Computed values

Calculations on BaMgPF (#129) with DFT-HSE06 yield an energy of formation of -2.21 eV/atom. With r²SCAN+SOC, we obtain for Y6C2NTe3 (C2/m) (remark: doubtful: it includes the strain energy of another functional's geometry) an energy of formation of -1.31 eV/atom. With TM, we obtain for SbPS3 (#31) (remark: doubtful: it includes the strain energy of another functional's geometry) an energy of formation of -0.18 eV/atom. Calculations on Hf2PtSe4Te2 (#8) with optB88-vdW (remark: doubtful: it includes the strain energy of another functional's geometry) yield an energy of formation of -0.86 eV/atom. With DFT-PBEsol, we obtain for AgCu2Sn4 (#166) an energy of formation of -0.03 eV/atom. With vdW-DF-cx, we obtain for ScNiPt4 (#65) (remark: doubtful: it includes the strain energy of another functional's geometry) an energy of formation of -0.48 eV/atom. Calculations on Cs6BiSbTe6 (#160) with MACE-MPA-0+D3(BJ) (machine-learned potential) yield an energy of formation of -0.77 eV/atom. With vdW-DF2, we obtain for Zr2AgAl (#139) (remark: doubtful: it includes the strain energy of another functional's geometry) an energy of formation of -0.17 eV/atom. Calculations on Hf3Pd4Si4 (Immm) with DFT-PBEsol yield an energy of formation of -0.91 eV/atom. With DFT-r2SCAN, we obtain for CaAuAl (#129) an energy of formation of -0.71 eV/atom. Calculations on In3GaAl2N3AsP2 (#1) with DFT-HSE06 (remark: doubtful: it includes the strain energy of another functional's geometry) yield an energy of formation of -0.19 eV/atom. Calculations on TiSiGe (#43) with TPSS (remark: doubtful: it includes the strain energy of another functional's geometry) yield an energy of formation of -0.54 eV/atom. Calculations on ZnBi2F8 (C2/m) with r²SCAN+D3(BJ) yield an energy of formation of -2.59 eV/atom. With DFT-r2SCAN, we obtain for CsLi3TaNb3S12 (R-3) an energy of formation of -1.12 eV/atom. With BEEF-vdW, we obtain for BaLa5Sb6 (C2/m) (remark: doubtful: it includes the strain energy of another functional's geometry) an energy of formation of -1.17 eV/atom. Calculations on MgPdAuZn5 (#12) with r²SCAN+SOC (remark: doubtful: it includes the strain energy of another functional's geometry) yield an energy of formation of -0.27 eV/atom.